First-principles data

breaking of the Si-O bond in a cluster model of SiO2, SiF3-OSi(OH)3, on reaction with H3PO4 in the aqueous phase, associative pathway, 6 additional explicit waters, etchant concentration 1 mol/L / LC-ωPBE-D3(BJ)/SMD//B3LYP-D4 (remark: this method missed its lab check) / free energy of the pre-reaction complex with respect to the isolated reactants at 25 °C 19.5 kJ mol⁻¹ / Gibbs energy change from the separated reactants to the first intermediate (adduct) at 25 °C 10.9 kJ mol⁻¹ / Gibbs energy of the Si–O bond-forming transition state (TS2) at 25 °C measured from the reactants at infinite separation 24.3 kJ mol⁻¹ / ΔG(IM2) relative to isolated reactants (adduct, T = 25 °C) 4.9 kJ mol⁻¹ / Gibbs energy ΔG of transition state 3 (hydrogen transfer step) with respect to infinitely separated reactants at 25 °C 23.2 kJ mol⁻¹ / Gibbs energy ΔG at 25 °C of the third intermediate (an adduct) referenced to infinitely separated reactants 16.7 kJ mol⁻¹
the aqueous cleavage of the Ta-O bond of TaO(OH)2-OTaO(OH)2 (a cluster model of Ta2O5) by OH⁻, 6 further explicit waters, etchant at 1 mol/L, hydrolysis / PBE0-D3(BJ)/SMD//B3LYP-D4 (remark: this method missed its lab check; includes the metal's uptake of water; the metal may hold too few waters; forms with a further bridge, which can be much lower, were left out) / free energy of the pre-reaction complex with respect to the isolated reactants at 25 °C -130.1 kJ mol⁻¹ / free energy change from the separate reactants to the Ta-O bond-breaking transition state at 25 °C -75.0 kJ mol⁻¹ / G_rel of the product complex (25 °C, reference: infinitely separated reactants) -92.6 kJ mol⁻¹
Ge–O scission reaction between HF and a water-solvated germanium silicate cluster (GeF3-OSi(OH)3), associative pathway, 3 additional explicit waters, etchant concentration 1 mol/L / ωB97M-V/C-PCM//B3LYP-D4 (remark: this method missed its lab check) / free energy of the pre-reaction complex with respect to the isolated reactants at 25 °C 27.5 kJ mol⁻¹ / Gibbs energy change from the separated reactants to the first intermediate (adduct) at 25 °C -4.7 kJ mol⁻¹ / ΔG‡ of TS2 (Ge–F bond making with H transfer, 25 °C) measured from the separated reactants -3.3 kJ mol⁻¹ / ΔG(IM2) relative to isolated reactants (adduct, T = 25 °C) -39.2 kJ mol⁻¹ / Gibbs energy ΔG at 25 °C of the third intermediate (an adduct) referenced to infinitely separated reactants -48.4 kJ mol⁻¹ / Gibbs free energy of TS4 (Ge–O cleavage and H transfer) relative to the separated reactants at 25 °C 1.5 kJ mol⁻¹
aqueous cleavage of the Ge-O bond of Ge(GeH3)2(OH)-OGeH3 (a cluster model of germanium's native oxide) by F⁻, associative pathway, 3 additional explicit waters, etchant concentration 1 mol/L / LC-ωPBE-D3(BJ)/SMD//B3LYP-D4 (remark: this method missed its lab check) / free energy of the pre-reaction complex with respect to the isolated reactants at 25 °C 31.4 kJ mol⁻¹ / first transition-state free energy referenced to the reactants at infinite separation (germanium–fluorine bond formation, 25 °C) 53.4 kJ mol⁻¹ / Gibbs free energy change for forming the intermediate adduct from the separated reactants at 25 °C 47.0 kJ mol⁻¹ / Gibbs energy of the Ge–O cleavage/H-transfer transition state TS2 at 25 °C relative to the reactants at infinite separation 83.3 kJ mol⁻¹ / G_rel of the product complex (25 °C, reference: infinitely separated reactants) 63.6 kJ mol⁻¹
aqueous cleavage of the Sn-O bond of Sn(CH3)2(OH)-OSn(OH)2CH3 (a cluster model of a tin-oxo resist) by H2O2 (keeping its O-O bond), with 3 extra explicit water molecules and 1 M etchant, route where the new group first attaches to the metal / r²SCAN-D4/SMD//B3LYP-D4 (remark: this method missed its lab check; includes the metal's uptake of water; the metal may hold too few waters; forms with a further bridge, which can be much lower, were left out) / free energy of the pre-reaction complex with respect to the isolated reactants at 25 °C -17.2 kJ mol⁻¹ / activation free energy ΔG‡ from the isolated reactants to TS1 at 25 °C (H transfer with formation of the Sn-O bond) -3.8 kJ mol⁻¹ / relative free energy of the pre-cleavage intermediate carrying a new non-aqua ligand on the metal (25 °C, sum of isolated reactants set to zero) -22.1 kJ mol⁻¹ / G_rel of the product complex (25 °C, reference: infinitely separated reactants) -9.7 kJ mol⁻¹
Si–N bond cleavage in Si(CH3)(NH2)2-NHSiH3 (SiCN cluster model) by HO2⁻ in aqueous solution with the anion's O–O bond left intact, associative pathway, 3 additional explicit waters, etchant concentration 1 mol/L / PBE0-D3(BJ)/SMD//B3LYP-D4 (remark: this method missed its lab check) / free energy of the pre-reaction complex with respect to the isolated reactants at 25 °C 8.0 kJ mol⁻¹ / first transition-state free energy referenced to the reactants at infinite separation (silicon–oxygen bond formation, 25 °C) 44.2 kJ mol⁻¹ / Gibbs energy change from the separated reactants to the first intermediate (adduct) at 25 °C 41.6 kJ mol⁻¹ / relative Gibbs energy of TS2 (hydrogen transfer, 25 °C, separated reactants as zero) 62.3 kJ mol⁻¹ / ΔG(IM2) relative to isolated reactants (adduct, T = 25 °C) 62.9 kJ mol⁻¹ / G_rel of the product complex (25 °C, reference: infinitely separated reactants) -11.2 kJ mol⁻¹
reaction in which H2O2 in water oxidizes the zinc–selenium bond of the ZnSe model cluster Zn(OH)(H2O)2-SeH, 3 extra explicit H2O, [etchant] = 1 M, multistep oxidation pathway / ωB97M-V/SMD//B3LYP-D4 (remark: this method missed its lab check; includes the metal's uptake of water; the metal may hold too few waters) / free energy of the pre-reaction complex with respect to the isolated reactants at 25 °C -4.4 kJ mol⁻¹ / first transition-state free energy referenced to the reactants at infinite separation (zinc–oxygen bond formation, 25 °C) 35.7 kJ mol⁻¹ / relative free energy of the pre-cleavage intermediate carrying a new non-aqua ligand on the metal (25 °C, sum of isolated reactants set to zero) -3.3 kJ mol⁻¹ / G_rel of the product complex (25 °C, reference: infinitely separated reactants) -160.8 kJ mol⁻¹
OH⁻-induced splitting of Ge(OH)3-OGe(OH)3 (GeO2 model cluster) at its Ge–O bond under aqueous conditions, associative pathway, 4 additional explicit waters, etchant concentration 1 mol/L / PBE0-D3(BJ)/SMD//B3LYP-D4 (remark: this method missed its lab check) / free energy of the pre-reaction complex with respect to the isolated reactants at 25 °C -31.0 kJ mol⁻¹ / activation free energy ΔG‡ from the isolated reactants to TS1 at 25 °C (H transfer with formation of the Ge-O bond) -12.2 kJ mol⁻¹ / Gibbs free energy change for forming the intermediate adduct from the separated reactants at 25 °C -28.1 kJ mol⁻¹ / free energy of the second transition state (Ge–O bond breaking) relative to the isolated reactants at 25 °C 1.9 kJ mol⁻¹ / G_rel of the product complex (25 °C, reference: infinitely separated reactants) -29.7 kJ mol⁻¹
oxidation of the Si–Ge bond in the SiGe cluster model SiH2(GeH3)-GeH3 by HO2⁻ in water, with 1 more explicit water and 1 M etchant, oxidation over multiple steps / ωB97M-V/SMD//B3LYP-D4 (remark: this method missed its lab check; with so few waters the separated reactants lie too high, so the etchant seems too reactive) / free energy of the pre-reaction complex with respect to the isolated reactants at 25 °C 29.4 kJ mol⁻¹ / first transition-state free energy referenced to the reactants at infinite separation (silicon–oxygen bond formation, 25 °C) 31.7 kJ mol⁻¹ / Gibbs free energy change for forming the intermediate adduct from the separated reactants at 25 °C 2.6 kJ mol⁻¹ / TS2 free energy at 25 °C referenced to infinitely separated reactants (Ge-O bond making, Si-Ge and O-O bond breaking) 38.6 kJ mol⁻¹ / G_rel of the product complex (25 °C, reference: infinitely separated reactants) -418.6 kJ mol⁻¹
aqueous cleavage of the Si-O bond of Si(OH)3-OB(OH)2 (a cluster model of borosilicate glass) by HO2⁻ (keeping its O-O bond), associative pathway, 3 additional explicit waters, etchant concentration 1 mol/L / ωB97M-V/C-PCM//B3LYP-D4 (remark: this method missed its lab check) / free energy of the pre-reaction complex with respect to the isolated reactants at 25 °C -26.9 kJ mol⁻¹ / first transition-state free energy referenced to the reactants at infinite separation (silicon–oxygen bond formation, 25 °C) 3.9 kJ mol⁻¹ / Gibbs free energy change for forming the intermediate adduct from the separated reactants at 25 °C -16.8 kJ mol⁻¹ / Gibbs energy of the Si–O cleavage/H-transfer transition state TS2 at 25 °C relative to the reactants at infinite separation 20.6 kJ mol⁻¹ / G_rel of the product complex (25 °C, reference: infinitely separated reactants) -5.8 kJ mol⁻¹
Si–Si bond scission by HF2⁻ in water for the silicon model cluster SiH(SiH3)2–SiH3, etchant at 1 mol/L, no additional explicit waters, direct adduct-free path / LC-ωPBE-D3(BJ)/SMD//B3LYP-D4 (remark: this method missed its lab check; with so few waters the separated reactants lie too high, so the etchant seems too reactive) / free energy of the pre-reaction complex with respect to the isolated reactants at 25 °C 30.9 kJ mol⁻¹ / Gibbs free energy change from the isolated reactants to the first transition state, where the silicon–fluorine bond forms and the silicon–silicon bond breaks, at 25 °C 105.4 kJ mol⁻¹ / ΔG(separated reactants → intermediate) at 25 °C, with the bond cleaved and a new substituent on the central atom 98.7 kJ mol⁻¹ / relative Gibbs energy of TS2 (hydrogen transfer, 25 °C, separated reactants as zero) 98.2 kJ mol⁻¹ / G_rel of the product complex (25 °C, reference: infinitely separated reactants) -42.4 kJ mol⁻¹
the aqueous cleavage of the Si-O bond of Si(OH)3-OTi(OH)3 (a cluster model of a silicate of Ti) by HF2⁻, 3 further explicit waters, etchant at 1 mol/L, associative path / ωB97M-V/C-PCM//B3LYP-D4 (remark: this method missed its lab check; includes the metal's uptake of water; the metal may hold too few waters; forms with a further bridge, which can be much lower, were left out) / free energy of the pre-reaction complex with respect to the isolated reactants at 25 °C -16.3 kJ mol⁻¹ / first transition-state free energy referenced to the reactants at infinite separation (silicon–fluorine bond formation, 25 °C) 19.1 kJ mol⁻¹ / Gibbs free energy change for forming the intermediate adduct from the separated reactants at 25 °C -10.9 kJ mol⁻¹ / free energy of the second transition state (Si–O bond breaking) relative to the isolated reactants at 25 °C 16.1 kJ mol⁻¹ / G_rel of the product complex (25 °C, reference: infinitely separated reactants) -1.7 kJ mol⁻¹
W–O scission in WO3 by NH2OH(aq) (attacking atom: O, cluster model: WO2(OH)-OWO2OH), with 3 extra explicit water molecules and 1 M etchant, route where the new group first attaches to the metal / r²SCAN-D4/SMD//B3LYP-D4 (remark: this method missed its lab check; includes the metal's uptake of water; the metal may hold too few waters; forms with a further bridge, which can be much lower, were left out) / free energy of the pre-reaction complex with respect to the isolated reactants at 25 °C -68.7 kJ mol⁻¹ / activation free energy ΔG‡ from the isolated reactants to TS1 at 25 °C (H transfer with formation of the W-O bond) -52.5 kJ mol⁻¹ / relative free energy of the pre-cleavage intermediate carrying a new non-aqua ligand on the metal (25 °C, sum of isolated reactants set to zero) -78.5 kJ mol⁻¹ / free energy of the second transition state (W–O bond breaking) relative to the isolated reactants at 25 °C -39.1 kJ mol⁻¹ / G_rel of the product complex (25 °C, reference: infinitely separated reactants) -44.5 kJ mol⁻¹
In–O scission reaction between H3PO4 and a water-solvated indium silicate cluster (In(OH)2(H2O)-OSi(OH)3), with 3 extra explicit water molecules and 1 M etchant, route where the new group first attaches to the metal / r²SCAN-D4/SMD//B3LYP-D4 (remark: this method missed its lab check; includes the metal's uptake of water; the metal may hold too few waters; forms with a further bridge, which can be much lower, were left out) / free energy of the pre-reaction complex with respect to the isolated reactants at 25 °C -75.8 kJ mol⁻¹ / first transition-state free energy referenced to the reactants at infinite separation (indium–oxygen bond formation, 25 °C) -57.2 kJ mol⁻¹ / relative free energy ΔG of IM1 at 25 °C (bond still intact, new ligand other than water at the metal centre, separated reactants taken as zero) -103.2 kJ mol⁻¹ / ΔG(TS2, 2 H transfers) vs. separated reactants at 25 °C -84.9 kJ mol⁻¹ / G(INT2) − G(separated reactants) at 25 °C (bond intact, new non-aqua ligand on the metal) -90.7 kJ mol⁻¹ / free energy at 25 °C of the third activated complex (cleavage of the In-O bond) with the separated reactants taken as zero -55.6 kJ mol⁻¹
aqueous Ge-O scission with H3PO4 as the etching species (Ge(OH)3-OSiH3 cluster for SiGe oxide), no extra explicit H2O, [etchant] = 1 M, associative mechanism / LC-ωPBE-D3(BJ)/SMD//B3LYP-D4 (remark: this method missed its lab check) / free energy of the pre-reaction complex with respect to the isolated reactants at 25 °C 14.3 kJ mol⁻¹ / activation free energy ΔG‡ from the isolated reactants to TS1 at 25 °C (H transfer with formation of the Ge-O bond) 45.1 kJ mol⁻¹ / Gibbs free energy change for forming the intermediate adduct from the separated reactants at 25 °C 33.1 kJ mol⁻¹ / free energy of the second transition state (Ge–O bond breaking) relative to the isolated reactants at 25 °C 38.0 kJ mol⁻¹ / G_rel of the product complex (25 °C, reference: infinitely separated reactants) 17.0 kJ mol⁻¹
the aqueous cleavage of the Ge-Ge bond of GeH(GeH3)(OH)-GeH3 (a cluster model of germanium) by F⁻ with NH4⁺, 3 further explicit waters, etchant at 1 mol/L, its parts already together, direct path with no adduct / ωB97M-V/C-PCM//B3LYP-D4 (remark: this method missed its lab check) / free energy of the pre-reaction complex with respect to the isolated reactants at 25 °C 26.5 kJ mol⁻¹ / Gibbs free energy change from the isolated reactants to the first transition state, where the germanium–fluorine bond forms and the germanium–germanium bond breaks, at 25 °C 106.0 kJ mol⁻¹ / G_rel(INT1), separated-reactant reference, cleaved bond with a new group on the center, 25 °C 106.2 kJ mol⁻¹ / relative free energy of the bond-cleaved second intermediate bearing a new group on its center (25 °C, sum of isolated reactants set to zero) 113.8 kJ mol⁻¹ / Gibbs energy ΔG of transition state 3 (hydrogen transfer step) with respect to infinitely separated reactants at 25 °C 127.3 kJ mol⁻¹ / G_rel of the product complex (25 °C, reference: infinitely separated reactants) 39.1 kJ mol⁻¹
aqueous Si(SiH3)3–F + H2O reaction (Si–F cleavage, cluster model of Si following a halogen etch), associative mechanism, in pure water, 4 extra water molecules treated explicitly / LC-ωPBE-D3(BJ)/SMD//B3LYP-D4 (remark: this method missed its lab check) / free energy of the pre-reaction complex with respect to the isolated reactants at 25 °C 23.1 kJ mol⁻¹ / Gibbs energy change from the separated reactants to the first intermediate (adduct) at 25 °C 31.2 kJ mol⁻¹ / ΔG(IM2) relative to isolated reactants (adduct, T = 25 °C) 72.3 kJ mol⁻¹ / G_rel of the product complex (25 °C, reference: infinitely separated reactants) 30.2 kJ mol⁻¹
F⁻ attack on a WO2(OH)-OWO2OH cluster representing WO3 with W–O bond rupture in aqueous medium, with 2 extra explicit water molecules and 1 M etchant, route where the new group first attaches to the metal / ωB97M-V/SMD//B3LYP-D4 (remark: this method missed its lab check; includes the metal's uptake of water; the metal may hold too few waters; forms with a further bridge, which can be much lower, were left out) / free energy of the pre-reaction complex with respect to the isolated reactants at 25 °C -59.7 kJ mol⁻¹ / first transition-state free energy referenced to the reactants at infinite separation (tungsten–fluorine bond formation, 25 °C) -48.9 kJ mol⁻¹ / relative free energy of the pre-cleavage intermediate carrying a new non-aqua ligand on the metal (25 °C, sum of isolated reactants set to zero) -85.2 kJ mol⁻¹ / Gibbs energy of the W–O cleavage/H-transfer transition state TS2 at 25 °C relative to the reactants at infinite separation -47.8 kJ mol⁻¹ / G_rel of the product complex (25 °C, reference: infinitely separated reactants) -67.3 kJ mol⁻¹
aqueous Si-O scission with the H3PO4/H3O⁺ pair as the etchant (Si(OSiH3)3-OH cluster for SiO2), associative route in 1 M pre-associated etchant with 3 extra explicit solvent waters / PBE0-D3(BJ)/SMD//B3LYP-D4 (remark: this method missed its lab check) / free energy of the pre-reaction complex with respect to the isolated reactants at 25 °C 25.8 kJ mol⁻¹ / activation free energy ΔG‡ from the isolated reactants to TS1 at 25 °C (H transfer with formation of the Si-O bond) 68.1 kJ mol⁻¹ / Gibbs free energy change for forming the intermediate adduct from the separated reactants at 25 °C 66.7 kJ mol⁻¹ / G_rel of the product complex (25 °C, reference: infinitely separated reactants) 11.4 kJ mol⁻¹
NH2O⁻-induced splitting of Ge(OH)3-SiH3 (SiGe model cluster) at its Ge–Si bond under aqueous conditions, associative pathway, 3 additional explicit waters, etchant concentration 1 mol/L / PBE0-D3(BJ)/SMD//B3LYP-D4 (remark: this method missed its lab check) / free energy of the pre-reaction complex with respect to the isolated reactants at 25 °C -17.4 kJ mol⁻¹ / first transition-state free energy referenced to the reactants at infinite separation (germanium–oxygen bond formation, 25 °C) -0.3 kJ mol⁻¹ / Gibbs energy change from the separated reactants to the first intermediate (adduct) at 25 °C 0.7 kJ mol⁻¹ / free energy of the second transition state (Ge–Si bond breaking) relative to the isolated reactants at 25 °C 88.3 kJ mol⁻¹ / relative free energy of the bond-cleaved second intermediate bearing a new group on its center (25 °C, sum of isolated reactants set to zero) 77.4 kJ mol⁻¹ / Gibbs energy ΔG of transition state 3 (hydrogen transfer step) with respect to infinitely separated reactants at 25 °C 75.9 kJ mol⁻¹
breaking of the Si-O bond in a cluster model of SiO2, Si(OH)2F-OSiH3, on reaction with HF in the aqueous phase, associative pathway, 2 additional explicit waters, etchant concentration 1 mol/L / ωB97M-V/SMD//B3LYP-D4 (remark: this method missed its lab check) / free energy of the pre-reaction complex with respect to the isolated reactants at 25 °C 18.5 kJ mol⁻¹ / Gibbs free energy of the first transition state (Si-F bond formation and 2 H transfers) relative to the separated reactants at 25 °C 46.2 kJ mol⁻¹ / Gibbs energy change from the separated reactants to the first intermediate (adduct) at 25 °C 30.3 kJ mol⁻¹ / relative Gibbs energy of TS2 (hydrogen transfer, 25 °C, separated reactants as zero) 35.8 kJ mol⁻¹ / ΔG(IM2) relative to isolated reactants (adduct, T = 25 °C) 35.2 kJ mol⁻¹ / free energy at 25 °C of the third activated complex (cleavage of the Si-O bond) with the separated reactants taken as zero 35.6 kJ mol⁻¹
the aqueous cleavage of the Si-Si bond of SiH(SiH3)2-SiH3 (a cluster model of silicon) by OH⁻, 1 further explicit water, etchant at 1 mol/L, associative path / r²SCAN-D4/SMD//B3LYP-D4 (remark: this method missed its lab check; with so few waters the separated reactants lie too high, so the etchant seems too reactive) / free energy of the pre-reaction complex with respect to the isolated reactants at 25 °C 26.4 kJ mol⁻¹ / first transition-state free energy referenced to the reactants at infinite separation (silicon–oxygen bond formation, 25 °C) 33.8 kJ mol⁻¹ / Gibbs energy change from the separated reactants to the first intermediate (adduct) at 25 °C 9.9 kJ mol⁻¹ / Gibbs free energy of TS2 (Si–Si bond cleavage) relative to the separated reactants at 25 °C 23.1 kJ mol⁻¹ / relative free energy of the bond-cleaved second intermediate bearing a new group on its center (25 °C, sum of isolated reactants set to zero) 17.4 kJ mol⁻¹ / Gibbs energy ΔG of transition state 3 (hydrogen transfer step) with respect to infinitely separated reactants at 25 °C 10.9 kJ mol⁻¹
acid hydrolysis of the Si–Cl bond in Si(SiH3)3–Cl (a cluster model of halogen-etched silicon) by H3O⁺ in aqueous solution, associative pathway, 2 additional explicit waters, etchant concentration 1 mol/L / ωB97M-V/C-PCM//B3LYP-D4 (remark: this method missed its lab check; probably too high, as the hydronium must stay beside the bond) / free energy of the pre-reaction complex with respect to the isolated reactants at 25 °C 38.9 kJ mol⁻¹ / Gibbs free energy change for forming the intermediate adduct from the separated reactants at 25 °C 83.9 kJ mol⁻¹ / G_rel of the product complex (25 °C, reference: infinitely separated reactants) 82.3 kJ mol⁻¹
the aqueous oxidation of the Si-Ge bond of SiH(GeH3)2-GeH3 (a cluster model of SiGe) by H2O2 with F⁻, 3 further explicit waters, etchant at 1 mol/L, its parts already together, multistep oxidation / r²SCAN-D4/SMD//B3LYP-D4 (remark: this method missed its lab check) / free energy of the pre-reaction complex with respect to the isolated reactants at 25 °C 23.4 kJ mol⁻¹ / Gibbs free energy of the first transition state (Si-O bond formation and 2 H transfers) relative to the separated reactants at 25 °C 71.4 kJ mol⁻¹ / Gibbs free energy change for forming the intermediate adduct from the separated reactants at 25 °C 66.0 kJ mol⁻¹ / TS2 free energy at 25 °C referenced to infinitely separated reactants (Ge-O bond making, Si-Ge and O-O bond breaking, H transfer) 66.9 kJ mol⁻¹ / G_rel of the product complex (25 °C, reference: infinitely separated reactants) -377.7 kJ mol⁻¹
the aqueous cleavage of the Si-N bond of SiF3-NHSiH3 (a cluster model of silicon nitride) by OH⁻, 4 further explicit waters, etchant at 1 mol/L, associative path / ωB97M-V/C-PCM//B3LYP-D4 (remark: this method missed its lab check) / free energy of the pre-reaction complex with respect to the isolated reactants at 25 °C 5.5 kJ mol⁻¹ / Gibbs energy change from the separated reactants to the first intermediate (adduct) at 25 °C -75.9 kJ mol⁻¹ / relative Gibbs energy of TS2 (hydrogen transfer, 25 °C, separated reactants as zero) -17.6 kJ mol⁻¹ / ΔG(IM2) relative to isolated reactants (adduct, T = 25 °C) -25.3 kJ mol⁻¹ / Gibbs energy ΔG at 25 °C of the third intermediate (an adduct) referenced to infinitely separated reactants -36.5 kJ mol⁻¹ / G_rel of the product complex (25 °C, reference: infinitely separated reactants) -94.4 kJ mol⁻¹
the aqueous cleavage of the Ge-O bond of Ge(OH)-OGeOH (a cluster model of GeO) by water, 3 further explicit waters, in pure water, associative path / LC-ωPBE-D3(BJ)/SMD//B3LYP-D4 (remark: this method missed its lab check) / free energy of the pre-reaction complex with respect to the isolated reactants at 25 °C 21.8 kJ mol⁻¹ / Gibbs energy change from the separated reactants to the first intermediate (adduct) at 25 °C -11.2 kJ mol⁻¹ / ΔG(TS2, 3 H transfers) vs. separated reactants at 25 °C 18.8 kJ mol⁻¹ / ΔG(IM2) relative to isolated reactants (adduct, T = 25 °C) -9.0 kJ mol⁻¹ / Gibbs energy of the third transition state relative to the separated reactants (Ge-O forms and Ge-O breaks, 25 °C) 9.6 kJ/mol / G_rel of the product complex (25 °C, reference: infinitely separated reactants) -3.1 kJ mol⁻¹
W–N bond-breaking step in wet etching of surface-oxidized tungsten nitride by aqueous H2O2 (WO2(OH)-NHWO2OH cluster, no O–O scission), with 3 extra explicit water molecules and 1 M etchant, route where the new group first attaches to the metal / ωB97M-V/C-PCM//B3LYP-D4 (remark: this method missed its lab check; includes the metal's uptake of water; the metal may hold too few waters; forms with a further bridge, which can be much lower, were left out) / free energy of the pre-reaction complex with respect to the isolated reactants at 25 °C -51.7 kJ mol⁻¹ / first transition-state free energy referenced to the reactants at infinite separation (tungsten–oxygen bond formation, 25 °C) -60.0 kJ mol⁻¹ / relative free energy of the pre-cleavage intermediate carrying a new non-aqua ligand on the metal (25 °C, sum of isolated reactants set to zero) -72.5 kJ mol⁻¹ / free energy of the second transition state (W–N bond breaking) relative to the isolated reactants at 25 °C -37.5 kJ mol⁻¹ / G_rel of the product complex (25 °C, reference: infinitely separated reactants) -139.1 kJ mol⁻¹
Si–Si bond-breaking reaction between HF2⁻ and Si(OH)3-Si(SiH3)2GeH3, a cluster model for SiGe, in water, associative pathway, 3 additional explicit waters, etchant concentration 1 mol/L / ωB97M-V/C-PCM//B3LYP-D4 (remark: this method missed its lab check) / free energy of the pre-reaction complex with respect to the isolated reactants at 25 °C 6.0 kJ mol⁻¹ / activation free energy ΔG‡ from the isolated reactants to TS1 at 25 °C (H transfer with formation of the Si-F bond) 38.5 kJ mol⁻¹ / Gibbs energy change from the separated reactants to the first intermediate (adduct) at 25 °C 23.2 kJ mol⁻¹ / Gibbs free energy of TS2 (Si–Si bond cleavage) relative to the separated reactants at 25 °C 29.8 kJ mol⁻¹ / relative free energy of the bond-cleaved second intermediate bearing a new group on its center (25 °C, sum of isolated reactants set to zero) -3.6 kJ mol⁻¹ / Gibbs energy ΔG of transition state 3 (hydrogen transfer step) with respect to infinitely separated reactants at 25 °C 14.5 kJ mol⁻¹
aqueous cleavage of the Si-B bond of SiH2(OH)-BH3⁻ (a cluster model of boron-doped silicon) by OH⁻ with N(CH3)4⁺, direct mechanism with no adduct intermediate, 3 additional explicit waters, preformed etchant complex at 1 mol/L / r²SCAN-D4/SMD//B3LYP-D4 (remark: this method missed its lab check) / free energy of the pre-reaction complex with respect to the isolated reactants at 25 °C 2.7 kJ mol⁻¹ / Gibbs free energy of the first transition state (H transfer) relative to the separated reactants at 25 °C 121.8 kJ mol⁻¹ / Gibbs energy change on forming the intermediate (bond not yet broken) from the isolated reactants at 25 °C 54.9 kJ mol⁻¹ / Gibbs energy of the second transition state relative to the separated reactants (Si-O forms, Si-B breaks and 2 H transfers, 25 °C) 104.8 kJ/mol / G_rel of the product complex (25 °C, reference: infinitely separated reactants) -108.7 kJ mol⁻¹
H3O⁺-assisted acid hydrolysis of the B–N bond of B(NH2)2–NHB(NH2)2 in water, a cluster representation of boron nitride, associative pathway, 3 additional explicit waters, etchant concentration 1 mol/L / ωB97M-V/C-PCM//B3LYP-D4 (remark: this method missed its lab check) / free energy of the pre-reaction complex with respect to the isolated reactants at 25 °C -5.2 kJ mol⁻¹ / first transition-state free energy referenced to the reactants at infinite separation (boron–oxygen bond formation, 25 °C) 20.6 kJ mol⁻¹ / Gibbs energy change from the separated reactants to the first intermediate (adduct) at 25 °C 4.2 kJ mol⁻¹ / relative Gibbs energy of TS2 (hydrogen transfer, 25 °C, separated reactants as zero) 12.6 kJ mol⁻¹ / ΔG(IM2) relative to isolated reactants (adduct, T = 25 °C) -33.3 kJ mol⁻¹ / Gibbs energy ΔG of transition state 3 (hydrogen transfer step) with respect to infinitely separated reactants at 25 °C -26.9 kJ mol⁻¹
H2O2 cleavage of the In-N bond in InF2(H2O)-NHIn(OH)2(H2O), a cluster model of InN, in aqueous solution, with the O-O bond of H2O2 left intact, with 3 extra explicit water molecules and 1 M etchant, route where the new group first attaches to the metal / ωB97M-V/C-PCM//B3LYP-D4 (remark: this method missed its lab check; includes the metal's uptake of water; the metal may hold too few waters; forms with a further bridge, which can be much lower, were left out) / free energy of the pre-reaction complex with respect to the isolated reactants at 25 °C -72.9 kJ mol⁻¹ / first transition-state free energy referenced to the reactants at infinite separation (indium–oxygen bond formation, 25 °C) -38.2 kJ mol⁻¹ / relative free energy of the pre-cleavage intermediate carrying a new non-aqua ligand on the metal (25 °C, sum of isolated reactants set to zero) -72.2 kJ mol⁻¹ / ΔG(separated reactants → TS2) for In–N bond cleavage with 2 transfers of H at 25 °C -1.6 kJ mol⁻¹ / G_rel of the product complex (25 °C, reference: infinitely separated reactants) -87.8 kJ mol⁻¹
the aqueous cleavage of the Ge-Ge bond of GeH-Ge at a corner of a ten-atom cage cut from germanium and capped with H, as on a (111) face (a cluster model of germanium) by F⁻, 3 further explicit waters, etchant at 1 mol/L, direct path with no adduct / PBE0-D3(BJ)/SMD//B3LYP-D4 (remark: this method missed its lab check) / free energy of the pre-reaction complex with respect to the isolated reactants at 25 °C 29.4 kJ mol⁻¹ / ΔG(separated reactants → intermediate) at 25 °C, with the bond cleaved and a new substituent on the central atom 136.6 kJ mol⁻¹ / ΔG‡ of TS2 (Ge–O bond making with H transfer, 25 °C) measured from the separated reactants 167.9 kJ mol⁻¹ / G_rel of the product complex (25 °C, reference: infinitely separated reactants) 104.7 kJ mol⁻¹